First-principles data

crystal, symmetry, case, functional, remark, result
an α-In2Se3-type monolayer of AlGaSSe2 (Se-Al-S-Ga-Se from the bottom), -, "relaxed from a polar start, fourfold metal below and sixfold above", HSE06 on r2SCAN+rVV10 geometries, not checked against measurements; the polar form has no barrier to reversal; another form is lower than the polar one, perpendicular 2D polarization P⊥ (positive from bottom to top) -12.99 pC/m; V(top vacuum) − V(bottom vacuum) -1.467 V
P vacancy near the Al2O3/In-terminated InP(001) interface, -, "7.9 Å into the InP from interface 2, the lower cation-terminated (001) face of InP against Al2O3, at a site bonded to 4 In", TASK, one site in one model; shallow levels aren't counted, stable charge state at the VBM of InP 1 e; most stable defect charge when the Fermi energy is at the bottom of the InP conduction band -1 e
NiF2(110) slab, -, "reaction NiI2* → Ni vacancy + NiI2(g) at a top Ni atom (originally bonded to 5 F), periodic surface cell, 1.20 nm² in area", HSE06-D3(BJ)//r2SCAN+rVV10, not checked against measurements, etch product desorption energy 3.27 eV
cation-codoped polar orthorhombic ZrO2 containing Ge (3.12% of cation sites) and Ce (3.12% of cation sites), -, "stress-free, single Zr30GeCeO64 special quasirandom structure, collective polarization reversal through the nonpolar tetragonal intermediate", PBEsol, the same calculation in r2SCAN+rVV10 missed its lab check; real films switch at far lower fields, "intrinsic coercive field from the maximum slope of the switching path, forward 7.4 MV/cm; intrinsic coercive field from max. dE/dP along the path, backward switching 7.6 MV/cm"
amorphous phase of In-Ga-Zn-O with 3:1:1 cation stoichiometry, -, "Zn atom (bonded to 4 O at 1.90 to 2.29 Å), quenched sample no. 7, free of defects", r2SCAN with semicore states, such values missed their lab check; a learned potential made the glass, electric quadrupole interaction constant C_Q(⁶⁷Zn) 38.8 MHz
wurtzite ZnS doped with 25% Ca on the cation sites, -, "unstressed, disorder represented by a single Zn36Ca12S48 quasirandom cell", r2SCAN, not checked against measurements, longitudinal wave velocity along the c axis at constant electric displacement 4.86 km s⁻¹
reaction Ta((CH3)3CN)(N(CH3)2)3(NH3)* → Ta((CH3)3CN)(HN(CH3)2)(N(CH3)2)2(NH2)* on N-terminated ε-TaN(10-11), -, -, RPBE//rev-vdW-DF2, a pose with a barely broken bond is lower; further bonds break past the saddle, Ea from the adsorbed reactant 1.02 eV
gaseous Co(iPr-amd)2, -, "name: bis(N,N'-diisopropylacetamidinato)cobalt", PBE0-D3(BJ)//ωB97X-D3(BJ), not checked against measurements, adiabatic ionization energy 6.39 eV
elementary step *CH3CH2OH → *CH2CH2OH + *H on Rh(111) in the presence of 1.9 adsorbed MeCp per nm², -, slab area 1.57 × 10⁻¹⁴ cm² per cell, RPBE//rev-vdW-DF2, -, reverse reaction barrier with respect to separately adsorbed products 0.61 eV
Al(CH3CH(CH2)CH3)Cl adsorbed on Al/Cu-terminated θ-CuAl2(101), -, -, rev-vdW-DF2, -, "total net Bader charge summed over the adsorbate atoms 0.16 e; adsorbate-induced work function change, one adsorbate per 1.41 nm² -0.09 eV; highest unscaled harmonic adsorbate frequency ω_max 3000 cm⁻¹"
α-quartz SiO2, P3221, "complex formed by substitutional C on the O site and K in an interstitial position, μ_tot(q = 0) = 1 μB, μ_tot(q = -1) = 0 μB", r2SCAN + one-dimensional multiphonon theory with HSE06 coupling, "from an extrapolated curve; other routes probably dominate; such values missed their lab check badly, and real capture can be far faster", "direct multiphonon hole capture cross-section at 300 K, charge state -1 7.1e-22 cm²"
wurtzite AlN, -, "substitutional Na on the Al site, charge 0, spin 1, about Cs symmetry, nucleus: Na with 4 N at 2.15 to 2.21 Å, part of the defect, 2.21 Å from the atom with the most spin", HSE06, the isotropic part lacks core polarization, ²³Na A-tensor eigenvalue with the smallest absolute value 2.75 MHz; ²³Na HFC principal value Ai (middle in magnitude) -3.40 MHz; A(²³Na) principal component of largest magnitude -19.4 MHz
gaseous ZrCl2F2, -, -, ωB97X-D3(BJ), -, total dipole moment 0.12 D
α-Ge, -, "complex formed by a substitutional Ga impurity and a single vacancy, at the measured lattice, charge -3, atom: Ge with 4 Ge at 2.49 to 3.20 Å, 2.0 Å from the defect", r2SCAN, -, Ge Bader charge q (ground state) 0.03 e; Ge Bader charge variation ΔQ with respect to the perfect lattice 0.03 e
neutral complex [SnCl2(H2O)] in water, -, "trigonal pyramidal, S = 0", ωB97M-V/SMD//B3LYP-D4 with no outer waters, -, IAO partial charge of Sn 0.96 e; average IAO charge per Cl ligand -0.56 e; total IAO partial charge of the H₂O ligand 0.16 e; highest IAO charge on any H atom 0.439 e
reaction SiH3CH3* → CH3* + SiH3* on Si-terminated MnP-type RhSi(011) (axes b < a < c) precovered with 8.8 Cl per nm², -, slab area 1.58 × 10⁻¹⁴ cm² per cell, rev-vdW-DF2, this method missed its lab check on clean surfaces' barriers; the saddle has no imaginary mode on a rigid slab, reverse reaction barrier with respect to separately adsorbed products 1.26 eV; ETS relative to the gas-phase reactant 0.53 eV
amorphous Ga-Zn oxide (Ga:Zn = 1:1), -, "Zn atom (neighbours O at 1.91, 1.95 and 2.04 Å; H at 1.60 Å; nearest metal Zn at 2.69 Å; 1.6 Å from the defect) at interstitial H (charge -1; as H on metal; nearest metals Zn at 1.6 Å, Zn at 1.7 Å, Ga at 2.8 Å, Ga at 3.3 Å and Zn at 3.4 Å)", r2SCAN, such values missed their lab check; a learned potential made the glass; usually not the lowest form at this charge; includes a lasting rearrangement of the glass, electric quadrupole interaction constant C_Q(⁶⁷Zn) 25.9 MHz; EFG tensor asymmetry 0.10
Nb at the Cu(111)/TaN(0001) coincidence interface with Ta-terminated WC-type TaN, -, "0.66 nm² of interface per solute atom, surface cell ratio 4:3, relative rotation 30°, residual TaN strain -0.6% / -0.6%", RPBE, "not checked against measurements; an idealized interface, with no sites tried inside the TaN", "segregation energy at the most stable site, relative to a substitutional site in bulk Cu (negative = favorable segregation) -0.80 eV"
a bilayer of GaSe-type GaInSe2 (Se-In-Ga-Se from the bottom) on SnSe2 sliding from AbC AccA to AbC BaaB stacking, -, "sites lettered from the bottom, anions in capitals, strained to a common lattice", LDA, not checked against measurements; the LDA lacks long-range dispersion, interlayer binding energy (in AbC AccA stacking) 11.26 meV/Å²
GaN, P63mc, "Ga primary knock-on atom (PKA), wurtzite, knock-on atom bonded to 4 N, 192-atom cell, 0 K, recoil along [-0.7 1 -0.3 0.12] (50° from a bond direction), path passing 0.8 Å from the Ga atom 3.1 Å ahead, one 35.7 eV trajectory", RPBE on r2SCAN geometries, not checked against measurements, trajectory's peak potential energy above that of the defect-free crystal 26.24 eV
bare C54-TiSi2(001), -, "Si atom (in SiH2; bonded to 2 H, and to 2 Si and 2 Ti of the surface) of reacted SiH3Cl (split into SiH3 (on Si and Ti) and Cl (on Ti)), coverage 0.64 per nm²", PBEsol ΔSCF on r2SCAN+rVV10 geometries, "not checked against measurements; the thin slab distorts; the surface is metastable, as it has a lower form; other products may be lower", "Si 2p3/2 CLS (reference: Si bonded to 3 H and Cl in SiH3Cl gas, WF of the adsorbate-free surface added) -4.10 eV"
water attack on cluster-modeled InAs (In(OH)2(H2O)-AsH2) with In-As bond rupture in aqueous solution, -, "neat H₂O, hydrolytic route, 3 added explicit H₂O", PBE0-D3(BJ)/SMD//B3LYP-D4, this method missed its lab check; includes the metal's uptake of water; the metal may hold too few waters, ΔG(separated reactants → reactant complex) at 25 °C -9.8 kJ/mol
amorphous In-Ga oxide (In:Ga = 3:1), -, "O atom (neighbours In at 2.17 Å (which has 5 O), In at 2.19 Å (5 O), In at 2.26 Å (4 O), In at 2.32 Å (5 O); 2.41 Å from the defect) at an O vacancy (charge 0; the missing O was bonded to 3 In; nearest metals In at 1.6 Å, In at 1.8 Å, In at 2.3 Å, Ga at 3.6 Å and In at 3.8 Å), 1 eV broadening, energy scale calibrated to ZnO's measured peak", r2SCAN with half a core hole, not checked against measurements; a learned potential made the glass, "O K-edge XANES peak height (absolute cross section, peak 1 of 5) 1.39 Mb; O K-edge absorption cross section at the 2nd of 5 peaks 0.93 Mb; oxygen K-edge X-ray absorption cross section at peak 3 of 5 0.80 Mb; absolute height of the 4th of 5 oxygen K-edge XAS peaks 0.44 Mb; absolute height of the 5th of 5 oxygen K-edge XAS peaks 0.42 Mb"
"adsorbed Au monomer on compressively strained Ru(0001) (1.5%, biaxial)", -, -, transition-state theory on r2SCAN+rVV10, not checked against measurements; the program warned about an electronic state, per-path rate constant for hopping in the lowest-barrier direction at 25 °C 1.7e+10 s⁻¹; per-path rate constant for hopping in the lowest-barrier direction at 100 °C 3.9e+10 s⁻¹
amorphous phase of In-Ga-Zn-O with 1:2:1 cation stoichiometry, -, "Ga atom (bonded to 5 O; 3.97 Å from the defect) at an O vacancy holding two H (charge 0; as two H on metals; the missing O was bonded to 2 Ga and 1 Zn; nearest metals Zn at 1.7 Å, Ga at 1.9 Å, Ga at 2.1 Å, Ga at 3.1 Å and Zn at 3.3 Å)", r2SCAN, not checked against measurements; a learned potential made the glass; with the core hole its sign may differ, "initial-state ΔBE(Ga 1s) vs. the Ga mean in the defect-free film -0.04 eV; Ga 1s binding energy shift without final-state effects, relative to the same atom in the absence of the defect -0.06 eV"
the reactant complex of the gas-phase protolysis Ta(OH)Br4 + H2O → Ta(OH)2Br3 + HBr, -, singlet, ωB97X-D3(BJ), -, H–Br distance (bond formed in the reaction) 2.78 Å; H-Br Mayer bond order (bond formed by the reaction) 0.00
amorphous Ga2O3, -, "O atom (bonded to 3 Ga at 1.82 to 1.99 Å), defect-free, quenched sample 5", LAK on r2SCAN geometries, such values missed their lab check; a learned potential made the glass, oxygen-17 quadrupolar coupling C_Q 5.04 MHz
diamond cubic Si, Fd-3m, "Pt on Si's site next to Sn on Si's site, charge -1, spin 1/2, about C1 symmetry, nucleus: Si with 1 Pt at 2.31 Å and 3 Si at 2.32 to 2.38 Å, 2.31 Å from the atom with the most spin", DD-PBE0 on HSE06 geometries, "sensitive to the k-mesh; rough, as it's sensitive to the k-mesh; the isotropic part lacks core polarization", isotropic part of the ²⁹Si hyperfine tensor -63.7 MHz; anisotropic ²⁹Si hyperfine constant b (A∥ = a + 2b) -13.6 MHz
initially bare α-MoO3(010) slab carrying 10.8 adsorbed HBr per nm², -, "periodic surface cell, 1.29 nm² in area", r2SCAN+rVV10, "a rebuilt layer, which a real surface needn't reach; the slab may be too thin", valence-band maximum (VBM) of the upper half-slab on the absolute vacuum scale -7.22 eV; conduction band minimum of the slab's upper half relative to vacuum -6.26 eV
"hydroxylated wurtzite ZnO(10-10) with 3.0 terminal OH, 3.0 bridging OH and 3.0 H2O per nm²", -, "reaction O-H* + Hf(NMe2)4 → O-Hf(NMe2)3* + HNMe2 (first ligand exchange), slab model with a 1.34 nm² lateral cell", RPBE//r2SCAN+rVV10, not checked against measurements; includes a rearrangement after desorption, energy required to desorb the gaseous product -0.96 eV
zinc-blende ZnTe, -, "substitutional Si on the Te site, charge -2, defect conc. 1E20 cm-3, w/o free-carrier scattering", HSE06 (partly with r2SCAN force constants) + T-matrix and Boltzmann transport, the same calculation in r2SCAN missed its lab check on dopants that give free carriers; the defect's scattering is probably a little low; the change in the bonds probably reaches beyond the atoms calculated, lattice thermal conductivity (LTC) at T = 200 K 19.5 W/(m K); lattice thermal conductivity (LTC) at T = 400 K 10.1 W/(m K); lattice thermal conductivity (LTC) at T = 600 K 6.50 W/(m K)
MoC, P-6m2, "dissolved Cd, rich limits set by the pure elements or spontaneous vacancies, ignoring other compounds", optB86b-vdW on r2SCAN geometries, the same calculation in r2SCAN missed its lab check, "equilibrium activation energy for diffusion by the Mo vacancy mechanism, relative to its most stable site (Mo-rich limit) 8.86 eV; equilibrium Ea for Mo-vacancy-assisted diffusion from the ground-state site, C-rich 8.41 eV"